{"compound": "bare W(110)", "system": "reaction SiH3(NSi2H6) → SiH2(NSi2H6)* + H* at a full inhibitor layer of (dimethylamino)trimethylsilane (bound by SiMe3(NMe2) → SiC5H14N* + ½ H2; 2.0 per nm²), 1.48 nm² cell", "method": "r2SCAN+rVV10", "remark": "not checked against measurements; the inhibitors move aside, over an unknown barrier", "ΔETS (vs. separated reactants) [eV]": -2.92, "energy barrier with respect to the adsorbed state [eV]": 0.02, "TS energy on the inhibited surface relative to that on the uninhibited surface, each at its best site [eV]": 4.00, "energy of the adsorbed products relative to the separated reactants [eV]": -3.26}
{"compound": "Hf0.5Zr0.5O2 in the antipolar Pbca structure with a cation-site Ti doping level of 6.25%", "system": "clamped to the polar phase's (001) plane at +3% biaxial strain, in its own lowest orientation, one quasi-random Hf15Zr15Ti2O64 cell", "method": "r2SCAN+rVV10", "remark": "not checked against measurements", "smallest pseudocubic lattice constant [Å]": 4.872, "intermediate axis length of the pseudocubic unit cell [Å]": 5.169, "pseudocubic long-axis length [Å]": 5.400}
{"compound": "TiAlN2", "space_group": "I41/amd, #141", "system": "Mn substitutional on N (MnN), an ordered alloy", "method": "r2SCAN meta-GGA", "remark": "not checked against measurements", "dissolution energy of Mn with bulk Mn and N2 as reference states [eV]": 9.27}
{"compound": "bare TiN(100)", "system": "reaction NMe3 → C3H8N* + H* (by C-H scission, on the surface's metal atoms; NMe3 = trimethylamine), 1.16 nm² cell", "method": "rev-vdW-DF2//r2SCAN+rVV10", "remark": "not checked against measurements", "energy of the adsorbed products relative to the separated reactants [eV]": -0.03}
{"compound": "EtSH adsorbed on fluorinated α-Al2O3(0001), with 15.3 bridging F per nm²", "system": "coverage 0.73 per nm², intact", "method": "r2SCAN+rVV10", "net charge of the adsorbed species by Bader partitioning [e]": 0.02, "vacuum energy level shift on adsorption [eV]": 0.12}
{"compound": "monoclinic HfO2", "space_group": "P21/c", "system": "interstitial Ni, charge +1, spin 1/2, about Ci symmetry, nucleus: O with 1 Ni at 1.99 Å and 3 Hf at 2.11 to 2.16 Å, 1.99 Å from the atom with the most spin, mean of 2 alike", "method": "HSE06 hybrid DFT", "a_iso(¹⁷O) [MHz]": -33.5, "anisotropic ¹⁷O hyperfine coupling constant b (A∥ = a + 2b) [MHz]": -7.08, "e²qQ/h for ¹⁷O [MHz]": 2.10, "EFG asymmetry parameter η": 0.83, "N↑ − N↓ in the atom's Voronoi cell [electrons]": 0.035, "atomic s spin population ρs (PAW sphere) [electrons]": 0.004}
{"compound": "cobalt", "space_group": "Fm-3m, #225", "system": "unsupported Ø 0.59 nm nanowire with [100] axial orientation, made, 9 atoms per repeat", "method": "r2SCAN on rescaled PBEsol geometries", "remark": "another spin state competes", "maximum atomic magnetic moment [μB]": 2.14, "lowest signed atom-resolved magnetic moment (positive along the largest moment) [μB]": 1.87, "sum of local magnetic moments per 9-atom cell [μB]": 18.03}
{"compound": "Cr–Ag pair (neutral atoms, isolated)", "system": "lowest electronic state found, spin-unrestricted", "method": "scalar-relativistic LDA", "remark": "unlike r2SCAN's", "2M_S at R = 1.1 Å": 1, "2M_S at R = 1.2 Å": 1, "2M_S at R = 1.3 Å": 3}
{"compound": "splitting of surface-bound HCl into chlorine and hydrogen adatoms on the (111) face of rhodium already carrying 7.9 CO per square nanometer", "system": "1.01 nm² cell", "method": "harmonic transition-state theory on RPBE//rev-vdW-DF2", "remark": "any barrier to entering the layer is left out", "log10(reaction probability per collision from the gas) at 300 °C, site blocking by the layer ignored": -8.6}
{"compound": "the reaction cyclo[C(CH2CH3)CHCH(O)CHCH]* + O* → cyclo[C(CHCH3)CHCH(O)CHCH]* + OH* on Ru(10-11)", "method": "harmonic transition-state theory on RPBE//rev-vdW-DF2", "log10 k_fwd (s⁻¹ per site, unit coverages) at 200 °C": -1.3, "log10 k_fwd (s⁻¹ per site, unit coverages) at 300 °C": 1.2, "log10 k_fwd (s⁻¹ per site, unit coverages) at 400 °C": 2.9, "base-10 logarithm of the per-site reverse rate constant in s⁻¹ at 300 °C and unit coverages": 3.1}
{"compound": "one S-for-Si substitution 1.9 Å deep in NbSi2(10-12) with Si termination", "method": "RPBE on rescaled rev-vdW-DF2 geometries", "remark": "the same calculation in rev-vdW-DF2 missed its lab check on pure metals", "S_Si defect formation energy with chemical potentials from gas-phase H2S minus H2 for S and the elemental solid for Si [eV]": 0.61, "segregation energy ΔE_seg referenced to a like site 4.1 Å beneath the surface (negative values favour this site) [eV]": -0.32}
{"compound": "HCl on the (0001) face of β-Si3N4 with surface densities of 6.0 nm⁻² F and 6.0 nm⁻² NH", "system": "coverage 0.67 per nm², intact", "method": "rev-vdW-DF2//r2SCAN+rVV10", "remark": "not checked against measurements", "adsorption energy, negative when adsorption is favourable [eV]": -0.22}
{"compound": "decomposition of adsorbed SiHN(C(CH3)(NCH3))(CH3) to adsorbed N,N'-dimethylacetamidinate and adsorbed SiH over the Ru/Si-terminated (110) surface of RuSi in the CsCl structure", "system": "Me-amd: N,N'-dimethylacetamidinate", "method": "harmonic transition-state theory on optB88-vdW//rev-vdW-DF2", "remark": "the same calculation in rev-vdW-DF2 missed its lab check on barriers", "log10 of the forward rate coefficient in s⁻¹ at 200 °C": 6.8, "log10 of the forward rate coefficient in s⁻¹ at 300 °C": 7.8, "log10 of the forward rate coefficient in s⁻¹ at 400 °C": 8.5, "base-10 logarithm of the per-site reverse rate constant in s⁻¹ at 300 °C and unit coverages": 11.1}
{"compound": "gas-phase reaction W(vinyl)F5 → WF5 + vinyl", "method": "a collision-limit estimate on ωB97M-V//PBE0-D3(BJ)", "remark": "not checked against measurements", "common logarithm of an upper bound on the high-pressure-limit rate constant in s⁻¹ at 200 °C": -4.8, "common logarithm of an upper bound on the high-pressure-limit rate constant in s⁻¹ at 300 °C": -0.5, "common logarithm of an upper bound on the high-pressure-limit rate constant in s⁻¹ at 400 °C": 2.4}
{"compound": "Al2O3 on Si(001)", "system": "Al atom (bonded to 4 O at 1.80 to 1.89 Å; 5.8 Å into the amorphous Al2O3 from the interface) in a stack", "method": "PBEsol ΔSCF on HSE06 geometries", "remark": "atoms' shifts narrowly missed their lab check; one small model of the interface; the frozen core made Al's shifts 12% off in test molecules", "Al 2p core-electron binding energy shift (ΔCEBE), with the a-Al2O3 interior average set to zero [eV]": 0.59, "initial-state ΔBE(Al 2p) vs. mean line in the a-Al2O3 interior [eV]": 0.67, "ΔBE(Al 2p) from final-state screening (vs. a-Al2O3 interior average) [eV]": -0.08}
{"compound": "low-density amorphous SiO2", "system": "reaction Si-O + H2O → Si-OH + H-O of one molecule with one Si-O bond, lowest found in a search over such bonds", "method": "r2SCAN+rVV10", "remark": "barely checked against measurements; the glass is a bond-switching model; probably about 0.2 eV too low, to judge by coupled cluster on molecules", "E(TS) − E(free molecule) − E(empty glass) [eV]": 0.39}
{"compound": "Al-doped t-Hf0.5Zr0.5O2 (P42/nmc) with 6.25% cation substitution, 1.56% charge-compensating and 1.56% uncompensated O vacancies per O site", "system": "stress-free, one quasi-random Hf15Zr15Al2O62 cell", "method": "DFT-LDA", "remark": "not checked against measurements", "calculated VBM–CBM gap (counting any defect levels) [eV]": 1.0}
{"compound": "low-density amorphous InGaZnO4 (4.75 g/cm³)", "system": "O atom (neighbours Zn at 1.97 Å (which has 5 O), Zn at 2.02 Å (4 O), In at 2.15 Å (5 O), In at 2.23 Å (6 O)), defect-free, quenched sample 2, 1 eV broadening, energy scale calibrated to ZnO's measured peak", "method": "r2SCAN with half a core hole", "remark": "not checked against measurements; a learned potential made the glass", "O K-edge absorption cross section at the 1st of 3 peaks [Mb]": 0.97, "cross section at the 2nd of 3 maxima in the O K-edge NEXAFS [Mb]": 0.93, "absolute height of the 3rd of 3 oxygen K-edge absorption peaks [Mb]": 0.82}
{"compound": "polar orthorhombic (Pca21) HfO2 with Y on 6.25% of the cation sites and compensating vacancies on 1.56% of the O sites, with the dopants filling adjacent cation planes in turn, normal to the polar phase's c axis", "system": "stress-free, Hf30Y2O63 cell, single domain, axis 1 the long one and 3 along the polarization as counted from fluorite", "method": "r2SCAN+rVV10", "electronic (clamped-ion) part of the piezoelectric coefficient e33 [C m⁻²]": 0.58, "e33 − e33^(0), with e33^(0) the clamped-ion term [C m⁻²]": -1.97, "frozen-ion elastic constant C33 [GPa]": 440}
{"compound": "amorphous In2O3", "system": "In atom (neighbours O at 2.09, 2.15, 2.21, 2.30 and 2.49 Å; H at 1.75 Å; nearest metal In at 3.12 Å; 1.75 Å from the defect) at interstitial H (charge -1; as H on metal; nearest metals In at 1.8 Å, In at 2.3 Å, In at 2.5 Å, In at 2.5 Å and In at 3.2 Å)", "method": "r2SCAN meta-GGA", "remark": "not checked against measurements; a learned potential made the glass; usually not the lowest form at this charge; without the cell's charged background, about 0.2 eV higher per unit of positive charge; with the core hole its sign may differ", "initial-state In 1s core-level shift (CLS) from the mean In binding energy in the defect-free film [eV]": -0.09, "initial-state ΔBE(In 1s) vs. the same atom without the defect [eV]": -0.11}
{"compound": "Fe–Tl pair (neutral atoms, isolated)", "system": "lowest electronic state found, relative to the separate atoms", "method": "scalar-relativistic CCSD(T)", "remark": "not checked against measurements", "two-body interaction energy at 0.8 Å separation [eV]": 462.4}
{"compound": "wurtzite GaN with Sc on 16.7% of the cation sites, with the dopants filling adjacent basal planes in turn", "system": "stress-free, Ga40Sc8N48 cell, uniform polarization reversal through the layered hexagonal structure", "method": "DFT (PBEsol)", "remark": "the same calculation in r2SCAN+rVV10 missed its lab check; real films switch at far lower fields", "intrinsic coercive field for forward switching, from the steepest slope of the energy path [MV/cm]": 35.6, "Ec (intrinsic, max. path slope, backward) [MV/cm]": 35.7}
{"compound": "amorphous In-Ga-Zn oxide (In:Ga:Zn = 5:1:6)", "system": "O atom (bonded to 4 Zn; 2.91 Å from the defect) at interstitial H (charge -1; as H on metal; nearest metals Zn at 1.6 Å, In at 2.0 Å, Zn at 3.0 Å, Ga at 3.1 Å and Zn at 3.2 Å)", "method": "LAK on r2SCAN geometries", "remark": "such values missed their lab check; a learned potential made the glass; usually not the lowest form at this charge", "¹⁷O NMR quadrupolar coupling parameter C_Q [MHz]": -1.94}
{"compound": "Ag self-diffusion along the Σ5 (310)[001] symmetric tilt grain boundary in fcc Ag", "method": "DFT (PBEsol)", "remark": "the same calculation in r2SCAN missed its lab check", "migration activation energy of Ag monovacancies along [001] [eV]": 0.37, "migration activation energy of Ag monovacancies along [1-30] [eV]": 0.48, "self-interstitial migration barrier along [001] (Ag) [eV]": 0.21, "self-interstitial migration barrier along [1-30] (Ag) [eV]": 0.51}
{"compound": "3-layer stack of α-In2Se3 (fourfold side down) in AbBcA BcCaB CaAbC stacking", "system": "sites lettered from the bottom, anions in capitals", "method": "r2SCAN+rVV10", "remark": "not checked against measurements; rough, as the gap is nearly or fully closed", "top of the valence band at 0.30 of the distance from Γ to M referred to the vacuum level above [eV]": -6.707, "VBM weight on layer 1 from the bottom [%]": 0.00, "VBM weight on layer 2 from the bottom [%]": 0.00, "VBM weight on layer 3 from the bottom [%]": 100, "CBM at Γ vs. vacuum (top surface) [eV]": -6.781, "layer-projected weight of the conduction band minimum (CBM) on layer 1 from the bottom [%]": 0.00}
{"compound": "H elimination from adsorbed cyclo[CH(SiH3)CHCHCHCH] to adsorbed cyclo[CH(SiH2)CHCHCHCH] plus adsorbed H on the Si-terminated CoSi2(111) surface", "method": "RPBE//rev-vdW-DF2", "remark": "DFT didn't follow the whole path", "ETS − E(gas-phase reactant) [eV]": 1.17}
{"compound": "a-In-Ga-O (cation ratio In:Ga = 1:1)", "system": "In atom (bonded to 5 O; to 6 O without the defect; 3.77 Å from the defect) at an O vacancy (charge +2; the missing O was bonded to 1 In and 2 Ga; nearest metals In at 2.1 Å, Ga at 2.2 Å, Ga at 2.3 Å, Ga at 2.7 Å and Ga at 3.2 Å)", "method": "HSE06 on r2SCAN geometries", "remark": "such values missed their lab check, which had only other elements; a learned potential made the glass; includes a lasting rearrangement of the glass", "QCC C_Q for In-115 [MHz]": -179}
{"compound": "gas-phase reaction BCl2(OiPr) → BCl2(OH) + propene", "method": "ωB97M-V//PBE0-D3(BJ)", "remark": "not checked against measurements", "enthalpy of activation at 298 K (one step) [kJ mol⁻¹]": 226.7, "ΔG‡ (298 K, 1 bar), one step [kJ mol⁻¹]": 223, "ΔG‡ (500 K, 1 bar), one step [kJ mol⁻¹]": 222, "ΔG‡ (700 K, 1 bar), one step [kJ mol⁻¹]": 220}
{"compound": "gaseous GaH3(NMe3)", "system": "name: trihydrido(trimethylamine)gallium", "method": "B2GP-PLYP-D3(BJ)//ωB97X-D3(BJ)", "remark": "not checked against measurements", "VIE [eV]": 9.71, "adiabatic ionization energy [eV]": 8.62}
{"compound": "a free-standing (-101) film of 8 cation layers cut from monoclinic (P21/c) Hf0.5Zr0.5O2", "system": "Hf and Zr in alternate planes, with 3 × (O replaced by NH) on each face per 35 Å² cell", "method": "PBEsol on r2SCAN+rVV10 geometries", "remark": "not checked against measurements; sensitive to the arrangement of H", "size of the vacuum-level shift from one face to the other [eV]": 0.01}
{"compound": "Ge(111), with one Cl on each top Ge atom", "system": "etch step H(g) → H (on its neighbour Ge), with none of the surface's bonds parted (the first reaction of H• near the Ge-Ge back bond of (*Ge)3GeCl), 1.25 nm² cell", "method": "transition-state theory on HSE06-D3(BJ)//r2SCAN+rVV10", "remark": "this method missed its lab check on barriers; a lower path may exist; another bond may react more easily; semilocal DFT tends to lower or remove radicals' barriers; the saddle may be that of another motion", "log10 of the reaction rate per free site (s⁻¹) from the gas at 1 Torr and 25 °C": 2.4, "log10 of the reaction rate per free site (s⁻¹) from the gas at 1 Torr and 250 °C": 3.6, "log10 of the reaction rate per free site (s⁻¹) from the gas at 1 Torr and 600 °C": 4.3}
{"compound": "ReAl12", "space_group": "Im-3, #204", "system": "r2SCAN structure", "method": "LAK", "Fermi velocity averaged over the Fermi surface [×10⁵ m/s]": 8.10}